DFT results

cubic diindium trioxide, (N_O + Si_In) complex, charge +3, spin 1/2, on the In site with 6 O at a mean 2.19 Å, about C1 symmetry, nucleus: In with 6 O at 2.11 to 2.35 Å, 3.22 Å from the atom with the most spin; HSE06 hybrid DFT (remark: the isotropic part lacks core polarization); principal ¹¹⁵In hyperfine coupling constant of smallest magnitude: 35.1 MHz; intermediate-magnitude principal value of the ¹¹⁵In hyperfine tensor: 35.4 MHz; ¹¹⁵In HFC tensor principal value of greatest magnitude: 50.9 MHz
indium gallium zinc oxide [P2/m], Li_Zn, Ga and Zn ordered in rows, charge +1, spin 1, about C1 symmetry, nucleus: In with 6 O at 2.15 to 2.26 Å, 3.09 Å from the atom with the most spin; HSE06 hybrid DFT (remark: the isotropic part lacks core polarization); principal ¹¹⁵In hyperfine coupling constant of smallest magnitude: -18.5 MHz; intermediate-magnitude principal value of the ¹¹⁵In hyperfine tensor: -19.0 MHz; ¹¹⁵In HFC tensor principal value of greatest magnitude: -19.9 MHz
indium monophosphide, Va_P, charge +2, spin 1/2, about C3v symmetry, nucleus: In with 3 P at 2.51 Å, with the most spin, mean of 3 alike; HSE06 hybrid DFT (remark: this charge is never the stable one; the isotropic part lacks core polarization); principal ¹¹⁵In hyperfine coupling constant of smallest magnitude: 80.2 MHz; intermediate-magnitude principal value of the ¹¹⁵In hyperfine tensor: 80.4 MHz; ¹¹⁵In HFC tensor principal value of greatest magnitude: 203 MHz
m-hafnium(IV) oxide, (In_Hf + Va_O) complex, charge 0, spin 1/2, on the O site with 3 Hf at a mean 2.08 Å, about C1 symmetry, nucleus: In with 5 O at 2.12 to 2.32 Å, part of the defect and with the most spin; HSE06 hybrid DFT (remark: this charge is never the stable one; the isotropic part lacks core polarization); principal ¹¹⁵In hyperfine coupling constant of smallest magnitude: 2861 MHz; intermediate-magnitude principal value of the ¹¹⁵In hyperfine tensor: 2868 MHz; ¹¹⁵In HFC tensor principal value of greatest magnitude: 3084 MHz